{"compound": "aqueous cleavage of the Ge-Ge bond of GeH-Ge at a corner of a ten-atom cage cut from germanium and capped with H, as on a (111) face (a cluster model of germanium) by HF", "system": "3 additional explicit water molecules, 1 M etchant, dissociative pathway", "method": "ωB97M-V/SMD//B3LYP-D4", "remark": "this method missed its lab check; ωB97M-V's barriers for Ge and SiGe are far above those from measured etch rates", "gas-phase electronic energy term in the Gibbs free energy barrier ΔG‡ at 25 °C [kJ/mol]": 223.9, "continuum solvation component of the Gibbs free energy barrier at 25 °C [kJ/mol]": -79.4, "zero-point energy contribution to the Gibbs free energy of activation at 25 °C [kJ/mol]": -13.0, "thermal enthalpy component of the free energy barrier at 25 °C [kJ/mol]": 7.9, "entropy correction (-TΔS) to the Gibbs activation energy at 25 °C [kJ/mol]": 37.7}
{"compound": "clean Ta(110)", "system": "ordered monolayer of the carboxylic acid C12H25NO2 (R-COOH → RCOO* + ½ H2, R = 11-aminoundecyl), 4.35 molecules/nm², 1 per cell", "method": "optB88-vdW on rev-vdW-DF2 geometries", "remark": "not checked against measurements; a carboxylate has bent over, and binds through its carbon too", "monolayer formation energy per molecule from the uncoated substrate and the vapor (negative values favorable) [eV]": -4.65}